Q: What does r²SCAN give for Au2GaNa (No. 62)?
A: The bulk modulus is 63 GPa.

Task: estimate the r²SCAN result for Ca2Ge2Pb (No. 127).
Answer: bulk modulus 48 GPa